When the neutral Si vacancy (site 2 of 2) in GdScSi2 (Amm2, No. 38) (28-atom cell, from the pure elements) is calculated with r2SCAN (remark: doubtful: it includes the strain energy of another functional's geometry), the formation energy E_f is 2.40 eV.